First-principles data

Calculations on an O atom (bonded to 1 In and 3 Zn; to 1 In, 1 Ga and 2 Zn without the defect; 3.02 Å from the defect) at an O vacancy holding one H (charge +1; as H on metal; the missing O was bonded to 1 In, 1 Ga and 1 Zn; nearest metals Zn at 1.7 Å, In at 2.1 Å, Ga at 2.5 Å, Ga at 3.0 Å and Zn at 3.6 Å) in a-InGaZnO (In:Ga:Zn = 2:1:1) with DFT-r2SCAN (remark: such values missed their lab check; a learned potential made the glass; includes a lasting rearrangement of the glass) yield a nuclear quadrupole coupling constant C_Q of ¹⁷O of 3.49 MHz and a ηQ of 0.75.
With DFT-r2SCAN, we obtain for an In atom (neighbours O at 2.04, 2.09, 2.09 and 2.52 Å; H at 1.75 Å; nearest metal Zn at 3.05 Å; 1.75 Å from the defect) at an O vacancy holding two H (charge 0; as two H on metals; the missing O was bonded to 1 In, 1 Ga and 1 Zn; nearest metals Ga at 2.0 Å, Zn at 2.2 Å, In at 2.2 Å, Ga at 3.0 Å and Zn at 3.7 Å) in a-InGaZnO₄ at a low density of 4.75 g/cm³ (remark: not checked against measurements; a learned potential made the glass; with the core hole its sign may differ) an initial-state In 1s core-level binding energy shift relative to the In average in the defect-free film of 0.25 eV and an In 1s binding energy shift in the initial-state approximation, relative to the same atom without the defect of 0.15 eV.
Calculations on the gas-phase dissociative ionization e⁻ + BCl3(NCMe) → BCl3 + MeCN⁺ + 2 e⁻ (NCMe: acetonitrile) with B2GP-PLYP-D3(BJ)//ωB97X-D3(BJ) (remark: not checked against measurements) yield a thermodynamic energy threshold E_thr at 0 K of 12.40 eV.
Calculations on the gas-phase dissociative ionization e⁻ + AsHMe → AsH⁺ + CH3 + 2 e⁻ with PBE0-D3(BJ)//ωB97X-D3(BJ) (remark: not checked against measurements) yield a thermodynamic energy threshold E_thr at 0 K of 12.14 eV.